DFT results

Boltzmann equation in r2SCAN, with Zn's mass set to 9 gives Be1 Te2 Zn1 [#122] (temperature: 300, mass of: Zn, mass: 9.0) a relative coherence contribution to the lattice thermal conductivity at 300 K (BTE, r2SCAN, one element's mass changed) of 1.02 %, a relative weight of four-phonon processes in the scattering of heat-conducting phonons at 300 K after changing the mass of one atomic species (r2SCAN Boltzmann transport) of 10.0 %, a phonon MFP at 50% κ$_L$ accumulation at 300 K from the r2SCAN BTE with the atomic mass of one element modified of 151.5 nm, a lattice thermal conductivity along the a axis at 300 K from the Boltzmann transport equation in r2SCAN with the atomic mass of one element changed of 34.71 W/mK, a κ$_L$ along b at 300 K (r2SCAN, phonon BTE, modified mass for one element) of 34.71 W/mK and a phonon thermal conductivity in the c direction at 300 K from the BTE with r2SCAN force constants and one element assigned a different mass of 31.91 W/mK.